Simulation summary

Compound & Symmetry & System & Theory & Remark & Result \\
\hline
dissociation of adsorbed SiHCl3 into SiHCl2* and Cl* on Si-terminated TaSi2(10-12) & - & - & RPBE//rev-vdW-DF2 & a lower path, on which other bonds change too, may exist; the reactant is unbound in this method, so this means little & reaction barrier measured from the adsorbed reactant 0.64 eV \\
Si2H6* on Si-terminated PtSi(011) (setting with b < a < c) & - & - & r2SCAN+rVV10//rev-vdW-DF2 & the same calculation in rev-vdW-DF2 missed its lab check & ΔE_ads (negative for stable adsorption) -0.37 eV; ΔEf [SiH4(g)/H2(g) reference] -0.25 eV \\
dimer-reconstructed Si(100)-(2×1) surface with each dimer atom capped by one Cl & - & etch step (*Si)2(*SiCl)Si• + F2(g) → (*Si)2(*SiCl)SiF + F(g) (the dangling bond taking F from F2), lateral cell area of 1.18 nm² & rev-vdW-DF2//r2SCAN+rVV10 & r2SCAN+rVV10 missed its lab check on barriers; its electronic state is in doubt; no saddle was found; other bonds change too; semilocal DFT tends to lower or remove radicals' barriers & overall activation barrier including product desorption (maximum energy increase from any state to a subsequent one) 3.77 eV \\
gas-phase abstraction from AlCl3 by SiH3 to form AlCl2 and SiH3Cl & - & - & ωB97X-D3(BJ) & - & ΔrS(298 K, 1 bar) 10.2 J/(mol K); reaction zero-point energy change ΔE_ZPE 7.7 kJ/mol \\
Cu (111), bare & - & MoO2Br2 adsorbed, lateral cell area: 0.88 nm² & RPBE//r2SCAN+rVV10 & not checked against measurements & adsorption energy of the intact molecule, negative when bound 0.29 eV \\
amorphous indium gallium zinc oxide with an atomic ratio of In:Ga:Zn = 3:1:2 & - & In atom (bonded to 5 O and 1 H; to 6 O without the defect; 2.10 Å from the defect) at an O vacancy holding one H (charge +1; as H on metal; the missing O was bonded to 2 In, 1 Ga and 1 Zn; nearest metals Zn at 1.8 Å, In at 2.0 Å, In at 2.1 Å, Ga at 2.8 Å and Ga at 3.5 Å) & LAK on r2SCAN geometries & such values missed their lab check, which had only other elements; a learned potential made the glass & ¹¹⁵In quadrupolar coupling constant C_Q -200 MHz \\
W(110) with its terrace covered by 0.9 Cl per nm² & - & etch step *WOCl + *Cl → WOCl2(g) (the W is an adatom, and takes Cl from the terrace), lateral cell area of 1.13 nm² & RPBE//r2SCAN+rVV10 & not checked against measurements; a higher saddle may lie on the way; a lower path may exist; the open-shell product is less sure & overall activation barrier including product desorption (maximum energy increase from any state to a subsequent one) 4.42 eV \\
amorphous TiO2 with 4.1 OH per nm² & - & reaction O-[C4H12NSi]* + TiCl4 → O-TiCl3* + [C4H12NSi]Cl* at a full inhibitor layer of bis(dimethylamino)dimethylsilane (bound by SiMe2(NMe2)2 + H* → SiC4H12N* + C2H7N; 2.0 per nm²), 1.46 nm² cell, gas at 10 Pa & transition-state theory on r2SCAN+rVV10 & not checked against measurements; one patch of a glass that a learned potential made; with estimated vibrations & log10 A (s⁻¹), reaction from the adsorbed state, 250 °C 11.7; log10(k/s⁻¹) from the adsorbed state at 250 °C 3.7 \\
process Si(CH3)3(OSiH3) + NH2OH → Si(CH3)3(ONH2) + SiH3(OH) in the aqueous phase & - & pure water as a continuum only, non-dissociated solutes at 1 mol/L & DLPNO-CCSD(T)/CBS//B3LYP-D4 plus ωB97M-V/SMD solvation & checked against only a few measurements & reaction Gibbs energy ΔrG at 25 °C 18.7 kJ/mol \\
single Mo atom on freestanding 1T-PtSe2 monolayer with two Se vacancies at nearest sites on opposite faces & - & - & r2SCAN+rVV10 & this method missed its lab check; a lower state that displaces an atom of the sheet isn't counted & binding energy at the most stable site, relative to the free atom (positive = bound) 4.52 eV; energy of the Mo atom at its global minimum site, bulk Mo as reference 1.47 eV; most favourable site energy, adatom on the perfect sheet taken as zero -2.91 eV \\
a-Si3N4 with 4.3 NH2/nm² and 4.3 NH/nm² & - & MoO2Cl2 adsorbed on a full inhibitor layer of pivalic acid (bound by tBuCOOH + NH2* → C5H9O2* + NH3; 3.4 per nm²), less one molecule per cell,, lateral cell area: 1.16 nm² & transition-state theory on r2SCAN+rVV10 & not checked against measurements; one patch of a glass that a learned potential made; the slab has a lower form; with estimated vibrations & activation energy for molecular desorption from the Arrhenius equation at 400 °C 1.02 eV; log10 of the frequency factor for molecular desorption in s⁻¹ at 400 °C 19.0; lg(k_des/s⁻¹), molecular desorption, T = 250 °C 9.1; lg(k_des/s⁻¹), molecular desorption, T = 400 °C 11.3; lg(k_des/s⁻¹), molecular desorption, T = 550 °C 12.7 \\
InGaZnO4 (amorphous) & - & 11 O atoms (those within 4 Å of the defect) at an O vacancy (charge +2; the missing O was bonded to 3 In and 1 Zn; nearest metals In at 2.2 Å, Zn at 2.3 Å, In at 2.4 Å, In at 2.6 Å and Ga at 3.1 Å) & DFT (r2SCAN) & not checked against measurements; a learned potential made the glass; without the cell's charged background, about 0.2 eV higher per unit of positive charge & average initial-state O 1s core-level binding energy shift relative to the same atoms in the defect-free structure 0.44 eV \\
Sc-doped wurtzite GaN with Sc on 33.3% of cation sites, confined to alternate (0001) planes & - & stress-free conditions, Ga32Sc16N48 computational cell, concerted polarization reversal of the whole cell via the layered hexagonal geometry & DFT (r2SCAN) & the same calculation in r2SCAN+rVV10 missed its lab check; real films switch at far lower fields & intrinsic Ec from the steepest slope of the path (forward) 25.4 MV/cm; intrinsic coercive field for backward switching, from the steepest slope of the energy path 25.4 MV/cm \\
amorphous indium gallium zinc oxide with an atomic ratio of In:Ga:Zn = 5:1:3 & - & O atom (bonded to 3 In; 3.00 Å from the defect) (the higher in coupling of 2 such) at an O vacancy (charge 0; the missing O was bonded to 3 In and 1 Zn; nearest metals Zn at 1.6 Å, In at 2.0 Å, In at 2.2 Å, In at 2.4 Å and In at 3.6 Å) & HSE06 on r2SCAN geometries & such values missed their lab check; a learned potential made the glass; it may ionize in a larger cell & electric quadrupole coupling constant C_Q of the O-17 nucleus 4.89 MHz \\
β-ditantalum hydride & - & r²SCAN geometry, a < b < c setting & PBEsol + Boltzmann transport with a constant mean free path & the same calculation in r2SCAN missed its lab check & ordinary Hall coefficient for B ∥ a and ωcτ ≪ 1 at 295 K (RH < 0 for electrons) 2.54 ×10⁻¹⁰ m³/C; ordinary Hall coefficient for B ∥ b and ωcτ ≪ 1 at 295 K (RH < 0 for electrons) 1.57 ×10⁻¹⁰ m³/C; 295 K low-field ordinary Hall coefficient (B along c, electrons negative, holes positive) 1.06 ×10⁻¹⁰ m³/C; 295 K ordinary Hall coeff. (low field, avg. over directions, − for electrons, + for holes) 1.72 ×10⁻¹⁰ m³/C \\
Gd-doped wurtzite GaN with Gd on 33.3% of cation sites & - & (0001) film, -1% biaxial strain, one Ga32Gd16N48 SQS & r2SCAN+rVV10 & - & theoretical density 7.046 g/cc; effective polar phonon frequency normal to the c axis 475 cm-1; effective polar phonon frequency parallel to c 416 cm-1 \\
gas-phase reaction Zr(OEt)4 → Zr(OH)(OEt)3 + C2H4 & - & - & transition-state theory on ωB97M-V//PBE0-D3(BJ) & not checked against measurements & log10 of the high-pressure-limit rate constant in s⁻¹ at 200 °C -16.5; log10 of the high-pressure-limit rate constant in s⁻¹ at 300 °C -11.0; log10 of the high-pressure-limit rate constant in s⁻¹ at 400 °C -7.2 \\
bixbyite In2O3 & Ia-3 & interstitial Al, charge +3, no free-carrier scattering, 1e20 defects/cm³ & PBEsol (partly with r2SCAN force constants) + T-matrix and Boltzmann transport & the same calculation in r2SCAN missed its lab check on dopants that give free carriers; the defect's scattering is probably a little low & kL (T = 200 K) 11.7 W m-1 K-1; kL (T = 400 K) 6.57 W m-1 K-1; kL (T = 600 K) 4.83 W m-1 K-1 \\
α-quartz SiO2 & P3221 & C on Si's site, charge 0, atom: O with 1 C at 1.40 Å and 1 Si at 1.64 Å, 1.4 Å from the defect & HSE06 ΔSCF on r2SCAN geometries & such values missed their lab check & O 1s BE shift vs. pristine crystal 0.40 eV \\
amorphous In-Ga oxide (In:Ga = 1:5) & - & O atom (bonded to 1 In and 2 Ga; 3.80 Å from the defect) at an O vacancy holding one H (charge -1; as H on metal; the missing O was bonded to 1 In and 3 Ga; nearest metals Ga at 1.5 Å, Ga at 2.1 Å, Ga at 2.1 Å, In at 2.3 Å and In at 3.5 Å) & HSE06 on r2SCAN geometries & such values missed their lab check; a learned potential made the glass; metals trap two of the electrons, and in HSE06 such forms are almost never as stable as charge +1 & electric quadrupole coupling constant C_Q of the O-17 nucleus 5.95 MHz \\
amorphous In-Ga-Zn oxide (In:Ga:Zn = 1:4:1) & - & O atom (neighbours Ga at 1.83 Å (which has 3 O), Ga at 1.86 Å (4 O), Zn at 1.98 Å (4 O); 3.03 Å from the defect) at an O vacancy holding two H (charge +1; as H2; the missing O was bonded to 3 Ga; nearest metals Ga at 1.9 Å, Ga at 2.4 Å, Ga at 2.8 Å, Ga at 3.0 Å and Ga at 3.2 Å) & DFT (r2SCAN) & not checked against measurements; a learned potential made the glass; this form is never the stable one in HSE06 & ¹⁷O isotropic hyperfine coupling constant -59.5 MHz; oxygen-17 principal hyperfine parameter A of smallest magnitude -48.1 MHz; oxygen-17 principal hyperfine parameter A of intermediate magnitude -49.1 MHz; ¹⁷O hyperfine principal value (largest in magnitude) -81.4 MHz \\
α-alumina & - & H_i-Ge_Al pair, charge -1, spin 1/2, about C3 symmetry, nucleus: O with 3 Al at 1.80 to 1.90 Å, 2.46 Å from the atom with the most spin, mean of 3 alike & hybrid DFT (HSE06) & - & isotropic part of the ¹⁷O hyperfine tensor -50.3 MHz; oxygen-17 anisotropic hyperfine constant b, defined by A∥ = a + 2b -10.2 MHz; ¹⁷O quadrupolar coupling constant CQ 2.47 MHz; ηQ 0.82; Voronoi spin population of the atom 0.069 electrons; s-orbital spin population in the atom's PAW sphere 0.006 electrons \\
CCH2CH2CO* → CCHCH2CO* + H* on Ru(0001) & - & - & rev-vdW-DF2 & - & d(C–H) at the transition state for the bond being cleaved 1.62 Å; magnitude of the imaginary frequency at the transition state in the rigid-slab approximation 824 cm-1; q_Bader(ads) at the TS -0.98 e; ZPE difference between transition state and initial state -0.17 eV \\
reaction GeH3F(g) + e⁻ → GeH2F⁺(g) + H⁻(g) + e⁻ & - & - & CCSD(T)//ωB97X-D3(BJ) & not checked against measurements & thermochemical threshold at 0 K 11.14 eV \\